Computed values

compound; symmetry; case; theory; result
RbTlTe(010) slab; Pnma, orthorhombic; 5.1 Å film; DFT-PBEsol; γ_surf 0.2 J/m^2
Mo2STe3; P3m1; neutral S vacancy, 24-atom cell, from the pure elements; rev-vdW-DF2; E_form 3.7 eV
CsTlP2S6; Imm2, orthorhombic; -; DFT-PBEsol; "G_Hill 4.81 GPa; aggregate Young's modulus Y (VRH) 12.49 GPa; aggregate compressional wave velocity VP 2.134 km/s; transverse elastic wave velocity in the polycrystal 1.145 km/s; Debye temperature from elastic constants 127.3 K"
HfZrC; Pmn21; W substituting for Hf, 1 in 8; r²SCAN+D3(BJ); substitution energy 0.9 eV